DFT results

Task: estimate the r2SCAN result for Li2InMnSe4 [P2/m].
Answer: energy of formation -0.99 eV per atom

Q: What does PBEsol give for tetragonal SmCr2Si2 [No. 139]?
A: The lattice constant a is 3.794 Å, the lattice constant c is 10.89 Å, the density is 6.580 g/cm³ and the mean distance to the nearest neighbour is 2.509 Å.